Computed values

When Ag2CdGeTe3Se [Cm] is calculated with r2SCAN+rVV10 shifted to the HSE06 gap, the calculated onset above band gap is 0.03 eV, the onset of direct absorption at 10 per μm is 1.45 eV, the direct absorption at 589 nm is 23 per μm and the efficiency of an ideal solar cell 0.5 μm thick by direct absorption is 20.0 %. We ran r2SCAN+U shifted to the HSE06 gap on triclinic Nb3V(PO4)6 [P1, triclinic] and found that its calculated onset above band gap is 0.03 eV, its onset of direct absorption at 10 per μm is 4.81 eV, its direct absorption at 589 nm is 0.00 per μm and its efficiency of an ideal solar cell 0.5 μm thick by direct absorption is 7.0 %.